Simulation summary

| crystal | system | functional | remark | initial-state ΔBE(O 1s) vs. the O mean in the defect-free film [eV] | initial-state contribution to the O 1s binding energy shift, referenced to the same atom with no defect present [eV] |
|---|---|---|---|---|---|
| glassy InGaZnO₄ | O atom (bonded to 2 In, 1 Ga and 1 Zn; 2.92 Å from the defect) at an O vacancy holding one H (charge +1; as H on metal; the missing O was bonded to 3 In and 1 Ga; nearest metals Ga at 1.9 Å, In at 2.2 Å, In at 2.4 Å, In at 2.6 Å and Ga at 3.6 Å) | r²SCAN | not checked against measurements; a learned potential made the glass; without the cell's charged background, about 0.2 eV higher per unit of positive charge; with the core hole its sign may differ | 0.47 | 0.09 |